Simulation summary

ωB97X-D3(BJ) gives the homogeneous gas reaction in which RhCl(CO)2 oxidatively adds HF to afford RhHClF(CO)2 a r(F···H) in the product (cleaved bond) of 2.61 Å, a residual F···H Mayer bond order in the product after cleavage of that bond of 0.00, a r(Rh–F) for the bond formed in the product of 1.92 Å, a BO_Mayer(Rh–F) of the new bond in the product of 0.67, a r(Rh–H) for the bond formed in the product of 1.49 Å and a BO_Mayer(Rh–H) of the new bond in the product of 0.94.